DFT results

monoclinic sodium tungsten fluoride NaWF6 (space group C2/m, monoclinic), element: K; derived from the filling of voids (a learned potential's choice of filling); K intercalation capacity 74 mAh/g